DFT results

Formula  Case  Functional  Remark  Result
non-crystalline Ga-Zn oxide of metal composition Ga:Zn = 1:2  Zn atom (neighbours O at 1.91, 1.97, 2.06, 2.10 and 2.47 Å; nearest metal Zn at 2.91 Å; 3.53 Å from the defect) at interstitial H (charge 0; as H on metal; nearest metals Zn at 1.9 Å, Zn at 1.9 Å, Zn at 2.8 Å, Ga at 2.9 Å and Ga at 3.4 Å)  HSE06 on r2SCAN geometries  a learned potential made the glass; the structure isn't a minimum in HSE06; this form is never the stable one in HSE06  atomic s spin population ρ$_s$ in the PAW sphere -0.001 electrons; α minus β p-electron population in the atom's PAW sphere 0.000 electrons; spin-up minus spin-down d occupation in the atom's PAW sphere 0.002 electrons
surface reaction CH$_3$C(CH)CH(a) → CH$_3$C(C)CH(a) + H(a) on the N termination of ε-TaN(10-11)  -  rev-vdW-DF2  the barrier may be far too high, as the path may not begin at the reactant's lowest pose  breaking C-H bond distance at the TS 1.60 Å; ν‡ (magnitude of the imaginary frequency, fixed slab) 837 1/cm; total net Bader charge of the adsorbed species in the TS geometry -0.86 e; zero-point energy contribution to the forward activation barrier -0.13 eV
2×1 reconstruction of Si(100) with one H at each end of every dimer  ordered monolayer of the alkyne C6H10 (Si-H* + R-C≡CH → Si-CH=CHR*, R = butyl), 2-molecule cell, 3.38 molecules/nm²  rev-vdW-DF2  not checked against measurements  energy of reaction per attached molecule starting from the unfunctionalised substrate and the gas (negative if downhill) -2.31 eV; monolayer formation energy per unit area from the uncoated surface and the gas (negative if favourable) -7.8 eV/nm²
amorphous Ga-Zn oxide (Ga:Zn = 5:1)  Ga atom (bonded to 4 O; to 5 O without the defect; 2.30 Å from the defect) at interstitial H (charge +1; as a hydroxyl; nearest metals Ga at 2.3 Å, Ga at 2.4 Å, Ga at 2.5 Å, Ga at 2.5 Å and Ga at 3.1 Å)  DFT-r2SCAN  not checked against measurements; a learned potential made the glass; without the cell's charged background, about 0.2 eV higher per unit of positive charge; with the core hole its sign may differ  initial-state Ga 1s core-level shift (CLS) from the mean Ga binding energy in the defect-free film 0.29 eV; initial-state chemical shift of the Ga 1s XPS binding energy from the same atom's defect-free value 0.10 eV
Sc(cyclo[CCHCHCHCH])Cp adsorbed on Al/Sc-terminated Al3Sc(111)  -  rev-vdW-DF2  -  sum of net atomic Bader charges over the adsorbate -0.51 e; ΔWF on adsorption, 2.03 nm² per adsorbate -0.57 eV; highest harmonic wavenumber of the adsorbate 3151 1/cm
low-density a-InGaZnO$_4$ model with ρ = 5.53 g·cm⁻³  Ga atom (bonded to 4 O; 3.93 Å from the defect) at an O vacancy holding one H (charge -1; as H on metal; the missing O was bonded to 2 In and 1 Zn; nearest metals Zn at 1.7 Å, In at 1.7 Å, In at 2.3 Å, Zn at 3.2 Å and In at 3.3 Å)  DFT-r2SCAN  such values missed their lab check; a learned potential made the glass; metals trap two of the electrons, and in HSE06 such forms are almost never as stable as charge +1  C_Q(⁷¹Ga) 15.2 MHz; electric field gradient asymmetry parameter 0.86
gaseous GeHF2  name: difluorogermyl radical  PBE0-D3(BJ)//ωB97X-D3(BJ)  not checked against measurements  ionization energy without geometry relaxation 10.24 eV; IP_ad 9.02 eV; electron affinity at the fixed neutral geometry 1.88 eV; EA (adiabatic) 2.54 eV; vertical electron detachment energy of the anion 3.00 eV
amorphous SiO$_2$ with 4.1 OH/nm²  reaction O-H* + (O)2WCl3* → (O)3WCl2* + HCl (later ligand exchange; following O-H* + WCl5 → O-WCl4* + HCl and then O-H* + O-WCl4* → (O)2WCl3* + HCl; the grafted W is bonded to two O of the surface), surface cell area 1.45 nm²  HSE06-D3(BJ)//r2SCAN+rVV10  not checked against measurements; may be largely strain; one patch of a glass that a learned potential made  reaction energy to the separated products 1.22 eV; ΔE$_{rxn}$ (adsorbed products, before desorption) 0.83 eV; product desorption energy 0.38 eV
amorphous indium gallium zinc oxide with an atomic ratio of In:Ga:Zn = 1:3:6  O atom (neighbours Ga at 1.84 Å (which has 3 O), Ga at 1.84 Å (4 O), Zn at 1.97 Å (4 O); 3.09 Å from the defect) at an O vacancy (charge +1; the missing O was bonded to 2 Ga and 2 Zn; nearest metals Ga at 1.8 Å, Zn at 1.9 Å, Ga at 2.4 Å, Zn at 2.4 Å and Ga at 3.5 Å)  LAK on r2SCAN geometries  a learned potential made the glass; this form is never the stable one in HSE06  atomic s spin population ρ$_s$ in the PAW sphere 0.004 electrons; α minus β p-electron population in the atom's PAW sphere 0.071 electrons
4H-SiC  $\mathrm{B_{i}}$, μ$_{tot}$(q = +3) = 0 μB, μ$_{tot}$(q = +2) = 1 μB, q = +2 in a metastable atomic configuration  DFT-r2SCAN  one vibration describes it poorly; such barriers missed their lab check, and real ones can be far lower  classical hole capture barrier at charge +2 from the configuration coordinate diagram 0.00 eV
bare wurtzite ZnO(10-10)  ordered monolayer of the phosphonic acid C8H19O3P (R-PO(OH)2 → RPO3H* + H*, R = octyl, H* on a surface anion), 2.98 molecules per nm², 1 per cell  rev-vdW-DF2  this kind of calculation missed its lab check; such changes were mostly too negative  ΔWF upon coating (vacuum-level offset, band bending not included) -0.61 eV
bare (0001)-oriented α-Al$_2$O$_3$ substrate  ordered monolayer of the thiol C12H10S (R-SH → RS* + H*, R = biphenyl-4-yl, H* on a surface anion), 2-molecule cell, 3.41 molecules/nm²  rev-vdW-DF2  not checked against measurements  energy of reaction per attached molecule starting from the unfunctionalised substrate and the gas (negative if downhill) -1.96 eV; monolayer formation energy per unit area from the uncoated surface and the gas (negative if favourable) -6.7 eV/nm²